Calculated properties

Formula  Symmetry  Functional  Average volume per atom [A^3/atom]
Ni2La2I  P-6m2  PBEsol  24.8
GeSi3  Pmn21  PBEsol  20.6
gamma′-GaNi3  -  MACE-MPA-0 (machine-learned potential)  11.5
VMnN2  R-3m  PBE  8.7